NaMgSb (space group P4/nmm); HSE06; theoretical band gap 1.59 eV
KPtPaSe3 (space group Cmcm); HSE06; theoretical band gap 1.28 eV
SrPd2Au10 (space group Fmmm); r2SCAN; theoretical band gap 0.00 eV
AgGeBO4 (space group I-4); HSE06; theoretical band gap 3.62 eV